First-principles data

When Ir(CH2CHCH2)(CO)3* → Ir(CH2CHCH2)(CO)2* + CO* on CH2CHCH2-precovered Ir(211) (2.2 CH2CHCH2/nm²) (slab cell with a surface area of 1.82 nm²) is calculated with RPBE//rev-vdW-DF2, the ETS − E(gas-phase reactant) is 0.01 eV.
When the reaction Ni(CH2CHCH2)(Cp)* → Ni(cyclo[CCHCHCHCH])(CH2CHCH2)* + H* on Ni/Si-terminated NiSi(111) precovered with 3.5 CH3 per nm² (slab cell with a surface area of 1.16 nm²) is calculated with r2SCAN+rVV10//rev-vdW-DF2 (remark: the same calculation in rev-vdW-DF2 missed its lab check on clean surfaces' barriers; the barrier may be far too high, as the path may not begin at the reactant's lowest pose; the layer rearranges into a higher form than its reference, and a lower one may exist), the ETS − E(gas-phase reactant) is -0.05 eV.
We ran r2SCAN+rVV10//rev-vdW-DF2 on Ru(acac)3(ads) → Ru(CH3C(O)CHC(CH2)O)(acac)2(ads) + H(ads) on CO-precovered Ru(10-15) (5.9 CO/nm²) (1.69 nm² cell, acac: acetylacetonate) (remark: the same calculation in rev-vdW-DF2 missed its lab check on clean surfaces' barriers; any barrier to entering the layer is left out) and found that its ETS − E(gas-phase reactant) is -5.19 eV.
When the reaction Cu(P(CH3)3)(acac)* → Cu(P(CH3)3)* + acac* on Al-terminated θ-CuAl2(001) precovered with 1.6 acac per nm² (1.83 nm² cell, acac: acetylacetonate) is calculated with r2SCAN+rVV10//rev-vdW-DF2 (remark: the same calculation in rev-vdW-DF2 missed its lab check on clean surfaces' barriers; the layer rearranges into a higher form than its reference, and a lower one may exist; any barrier to entering the layer is left out; only an estimate, as no saddle converged), the ETS − E(gas-phase reactant) is -3.72 eV.
When SiH3F* → SiH3* + F* on Co/Si-terminated CoSi2(110) is calculated with rev-vdW-DF2 (remark: this method missed its lab check; it probably has a faster way to split; only an estimate, as no saddle converged; a reactant or product has no intact minimum), the ETS − E(gas-phase reactant) is -0.21 eV.
When the reaction Rh(acac)3* → Rh(CH3C(O)CHC(CH2)O)(acac)2* + H* on Rh(211) precovered with 10.1 H per nm² (1.78 nm² cell, acac: acetylacetonate) is calculated with rev-vdW-DF2 (remark: this method missed its lab check on clean surfaces' barriers; any barrier to entering the layer is left out), the ETS − E(gas-phase reactant) is -1.50 eV.
When the reaction Ru(EtCp)2* → Ru(EtCp)* + (EtCp)* on Al-terminated RuAl(100) precovered with 13.6 H per nm² (slab cell with a surface area of 1.61 nm²) is calculated with rev-vdW-DF2 (remark: this method missed its lab check on clean surfaces' barriers; any barrier to entering the layer is left out; DFT didn't follow the whole path), the ETS − E(gas-phase reactant) is -0.23 eV.
We ran optB88-vdW//rev-vdW-DF2 on the reaction Ni(CH2CHCH2)(Cp)* → Ni(Cp)* + CH2CHCH2* on Si-terminated NiSi2(111) precovered with 5.2 CH2CHCH2 per nm² (1.15 nm² cell) (remark: the same calculation in rev-vdW-DF2 missed its lab check on clean surfaces' barriers; the barrier may be too high, as the path starts above the reactants' lowest state; counts from the reactant's rearranged layer; the top may be too high, as its layer is in a higher form than the reactant's; the search may have missed a lower arrangement of the layer; the path may rise further; a lower path may have been missed; only an estimate, as no saddle converged) and found that its ETS − E(gas-phase reactant) is 3.14 eV.
When Si3H8* ⟶ SiH3SiH2SiH2* + H* on a 5.1 nm⁻² F-precovered, Si-terminated PtSi(011) surface (b < a < c) (slab cell with a surface area of 1.58 nm²) is calculated with rev-vdW-DF2 (remark: this method missed its lab check on clean surfaces' barriers; any barrier to entering the layer is left out), the ETS − E(gas-phase reactant) is -0.13 eV.
We ran r2SCAN+rVV10//rev-vdW-DF2 on BH3(a) → BH2(a) + H(a) on the Mo(110) surface with a preadsorbed iodine density of 6.2 atoms/nm² (slab cell with a surface area of 1.12 nm²) (remark: the same calculation in rev-vdW-DF2 missed its lab check on clean surfaces' barriers; any barrier to entering the layer is left out) and found that its ETS − E(gas-phase reactant) is -2.04 eV.
We ran optB88-vdW//rev-vdW-DF2 on SiH3Cl* ⟶ SiH2Cl* + H* on a 5.1 nm⁻² F-precovered, Si-terminated IrSi(011) surface (b < a < c) (slab cell with a surface area of 1.57 nm²) (remark: the same calculation in rev-vdW-DF2 missed its lab check on clean surfaces' barriers; any barrier to entering the layer is left out) and found that its ETS − E(gas-phase reactant) is -0.55 eV.
We ran optB88-vdW//rev-vdW-DF2 on the dissociation of adsorbed Si3H8 into adsorbed SiH3SiH2SiH2 and H on the F-covered, Si-terminated TaSi2(10-12) surface (15.7 F nm⁻²) (slab cell with a surface area of 1.53 nm²) (remark: the same calculation in rev-vdW-DF2 missed its lab check on clean surfaces' barriers; the layer has a lower arrangement that the search missed; the surface itself rearranges; counts from the reactant's rearranged layer; the search may have missed a lower arrangement of the layer; may include a further rebuilding of the surface) and found that its ETS − E(gas-phase reactant) is 0.16 eV.